Compound & Case & Functional & Remark & Result \\
\hline
gaseous TiF2(OH)2 & name: difluorodihydroxotitanium & CCSD(T)//ωB97X-D3(BJ) & not checked against measurements; a large triples correction & VDE of the anion 1.86 eV \\
gaseous TaOF & name: fluorooxotantalum & B2GP-PLYP-D3(BJ)//ωB97X-D3(BJ) & not checked against measurements; lacks the spin-orbit correction & VDE of the anion 1.69 eV \\
gaseous FeH2(CO)4 & name: tetracarbonyldihydridoiron & r2SCAN-D4//ωB97X-D3(BJ) & not checked against measurements; the double hybrid and the other functionals disagree & vertical detachment energy (VDE) of the structurally rearranged anion 2.81 eV \\
gaseous BF(OH2) & name: aquafluoroboron & B2GP-PLYP-D3(BJ)//ωB97X-D3(BJ) & not checked against measurements & VDE of the anion (dissociated into weakly bound fragments) 1.26 eV \\
gaseous RuF3Cl & name: chlorotrifluororuthenium & r2SCAN-D4//ωB97X-D3(BJ) & not checked against measurements & VDE of the anion 4.18 eV \\
gaseous PtOF & name: fluorooxoplatinum & CCSD(T)//ωB97X-D3(BJ) & not checked against measurements & VDE of the anion 3.78 eV \\
gaseous HfF & name: hafnium monofluoride & CCSD(T)//ωB97X-D3(BJ) & not checked against measurements; includes a large, rough spin-orbit shift; more diffuse functions might bind the anion more; the ion is at best metastable & VDE of the anion 0.16 eV \\
gaseous HfCp2F2 & name: bis(cyclopentadienyl)difluorohafnium & r2SCAN-D4//ωB97X-D3(BJ) & not checked against measurements; more diffuse functions might bind the anion more; the ion is at best metastable & VDE of the anion 0.33 eV \\
gaseous HfF2(NH3) & name: amminedifluorohafnium & r2SCAN-D4//ωB97X-D3(BJ) & not checked against measurements & VDE of the anion (dissociated into weakly bound fragments) 1.36 eV \\
gaseous C2HCl3 & name: trichloroethylene & PBE0-D3(BJ)//ωB97X-D3(BJ) & not checked against measurements & VDE of the anion 2.92 eV \\
gaseous ZnMe2(SMe2) & name: (dimethyl sulfide)dimethylzinc & ωB97M-V//ωB97X-D3(BJ) & not checked against measurements; spin-contaminated; the ion is at best metastable & VDE of the anion (dissociated into weakly bound fragments) 3.54 eV \\
gaseous Rh(OMe) & name: methoxorhodium & B2GP-PLYP-D3(BJ)//ωB97X-D3(BJ) & not checked against measurements; a ground state's spin is unsure; not a one-electron transition, so may not be a spectrum's first strong band & VDE of the anion 1.08 eV \\
gaseous GaH3(NMe3) & name: trihydrido(trimethylamine)gallium & ωB97M-V//ωB97X-D3(BJ) & not checked against measurements; the ion is at best metastable & VDE of the anion (dissociated into weakly bound fragments) 0.99 eV \\
gaseous RhHCl & name: chlorohydridorhodium & ωB97M-V//ωB97X-D3(BJ) & not checked against measurements; not a one-electron transition, so may not be a spectrum's first strong band & VDE of the anion 3.08 eV \\
gaseous Pt(MeCp) & name: (methylcyclopentadienyl)platinum & ωB97M-V//ωB97X-D3(BJ) & not checked against measurements; includes a large, rough spin-orbit shift & vertical detachment energy (VDE) of the structurally rearranged anion 1.60 eV \\
gaseous TiCl3(OSiH3) & name: trichloro(siloxo)titanium & ωB97M-V//ωB97X-D3(BJ) & not checked against measurements; unsure, as CCSD(T) disagrees & VDE of the anion 3.33 eV \\
gaseous n-C3F7OCF=CF2 & name: perfluoro(propyl vinyl ether) & ωB97M-V//ωB97X-D3(BJ) & not checked against measurements; spin-contaminated & VDE of the anion 2.41 eV \\
gaseous FeI2(CO)2 & name: dicarbonyldiiodoiron & r2SCAN-D4//ωB97X-D3(BJ) & not checked against measurements; probably a little low, as the bonds to iodine come out too short & VDE of the anion 3.23 eV \\
gaseous AsH2(NEt2) & name: (diethylamino)arsine & ωB97M-V//ωB97X-D3(BJ) & not checked against measurements; spin-contaminated; the ion is at best metastable & VDE of the anion 1.01 eV \\
gaseous RhF & name: rhodium monofluoride & CCSD(T)//ωB97X-D3(BJ) & not checked against measurements; a ground state's spin is unsure; not a one-electron transition, so may not be a spectrum's first strong band & VDE of the anion 1.46 eV \\